Simulation summary

* monoclinic CuAlTeSe [No. 9]: r2SCAN + SOC undoped thermopower at 900 K with ∇T along the direction of best electrical conduction -569 uV/K, intrinsic S at T = 900 K along the principal axis with the second-largest σ -579 uV/K, Seebeck coeff. (intrinsic, 3rd most conductive direction, 900 K) -614 uV/K
* tetragonal MgBeSn2P4 [No. 82], hole carriers: r2SCAN + SOC S (900 K, doping 1e+18 cm⁻³) 699 uV/K, S (900 K, doping 1e+19 cm⁻³) 502 uV/K, S (900 K, doping 1e+20 cm⁻³) 308 uV/K, S (900 K, doping 1e+21 cm⁻³) 136 uV/K
* hexagonal BaGa2O4 [No. 182], n-type conduction: r2SCAN + SOC S (300 K, doping 1e+18 cm⁻³) -371 uV/K, S (300 K, doping 1e+19 cm⁻³) -184 uV/K, S (300 K, doping 1e+20 cm⁻³) -54 uV/K
* triclinic CuMn2(PO4)3 [No. 2]: r2SCAN+U Cu RMS displacement per axis at 298 K 0.094 Å, Mn RMS displacement per axis at 298 K 0.073 Å, P RMS displacement per axis at 298 K 0.071 Å, O RMS displacement per axis at 298 K 0.105 Å
* CsNdHgSe3 [Cmcm]: r2SCAN+rVV10 mean Cs on-site force constant 26 N/m, mean Nd on-site force constant 100 N/m, mean Hg on-site force constant 79 N/m, mean Se on-site force constant 87 N/m
* tetragonal KLiS [No. 129], at a temperature of 300 K: r²SCAN 50% thermal conductivity accumulation frequency at 100 nm grain size 82 cm^-1, 90% thermal conductivity accumulation frequency at 100 nm grain size 181 cm^-1
* MgMn2(BO3)2 [R-3]: r2SCAN+U r.m.s. amplitude of thermal vibration of Mg along the c-axis at T = 298 K 0.073 Å, u_rms of Mg perpendicular to c at 298 K 0.076 Å, r.m.s. amplitude of thermal vibration of Mn along the c-axis at T = 298 K 0.094 Å, u_rms of Mn perpendicular to c at 298 K 0.080 Å, r.m.s. amplitude of thermal vibration of B along the c-axis at T = 298 K 0.082 Å, u_rms of B perpendicular to c at 298 K 0.069 Å
* monoclinic Ba2NdAlO5 [No. 4]: r²SCAN (remark: signs depend on the cell's orientation) electro-optical coefficient r41 -0.58 pm/V, electro-optical coefficient r63 0.00 pm/V
* rhombohedral KLi6TaO6 [No. 166]: r²SCAN ωLO,max 744 cm^-1
* monoclinic CsTi2Cl7 [No. 11], at a temperature of 300 K: r2SCAN+U+rVV10 median heat-carrier MFP 7.5 nm, κ-weighted median phonon speed 1.6 km/s, median lifetime of the phonons responsible for heat conduction 5.2 ps
* monoclinic Al2Si2O7 [No. 12]: r²SCAN static relative permittivity 12.1
* triclinic ZnAl2Se3S [No. 1], at a temperature of 300 K: r²SCAN frequency at 50% cumulative lattice thermal conductivity 45 cm^-1, frequency at 90% cumulative lattice thermal conductivity 73 cm^-1
* Sc7BCl12 [R3], at 600 K: r²SCAN 50% thermal conductivity accumulation frequency at 100 nm grain size 48 cm^-1, 90% thermal conductivity accumulation frequency at 100 nm grain size 115 cm^-1
* orthorhombic Sr2Mn2O4Se [No. 62]: HSE optical permittivity ε_opt 4.39, refractive index (RI) 2.09, Δn 0.211, below-gap reflectance 0.125, optical polarizability 19.4 Å³ per formula unit
* orthorhombic Ca3InAs2N [No. 71], hole carriers: r2SCAN + SOC (remark: The undoped crystal's own electrons and holes change the coefficient by 10 μV/K or more up to 10¹⁹ per cm³ at 300 K, up to 10²⁰ at 600 K and up to 10²⁰ at 900 K, and the second set's often at heavier doping and lower temperature too. Those values, of which some even have their sign reversed, hang on the gap, and on giving electrons and holes the same relaxation time. r2SCAN usually makes a gap too narrow. HSE06 gives these bands a gap of 0.02 eV) S (900 K, doping 1e+18 cm⁻³) -95 uV/K, S (900 K, doping 1e+19 cm⁻³) -77 uV/K, S (900 K, doping 1e+20 cm⁻³) 96 uV/K, S (900 K, doping 1e+21 cm⁻³) 115 uV/K
* tetragonal Ba3Cu3Sc4O12 [No. 140]: r2SCAN and HSE06 frequency of the most intense IR-active phonon 447 cm^-1, integrated molar absorption coefficient of the strongest IR band 3070 km/mol, total integrated IR intensity 18876 km/mol, ωLO,max 703 cm^-1